Simulation summary

## lanthanum copper oxysulfide (102)/SiGe(110) stack
r2SCAN+rVV10 with HSE06 band edges results
E_v(film) - E_v(substrate): -0.774 eV
E_c(film) - E_c(substrate): 1.07 eV

## beryllium fluoride (10-11) deposited on copper gallium diselenide (110), fit 2
r2SCAN+rVV10 results
W_sep: 0.418 J/m²
shortest interfacial contact distance: 2.01 angstrom
interface dipole potential: -0.0525 eV

## germanium–Si0.25Ge0.71875Sn0.03125 heterointerface, strained to Ge (001)
HSE06 with spin–orbit coupling results
E_c(second layer) - E_c(first layer): -0.0287 eV
E_v(first layer) - E_v(second layer): 0.122 eV
theoretical band gap of the first layer: 0.716 eV
theoretical band gap of the second layer: 0.809 eV

## gold(001) coating on lithium gallate (010) (β-NaFeO2 type)
r2SCAN+rVV10 results
remark: this method failed a lab check: a work of adhesion's change between two substrates
W_sep: 0.930 J/m²
min(W_sep, 2γ_metal): 0.930 J/m²
wetting angle: 109 °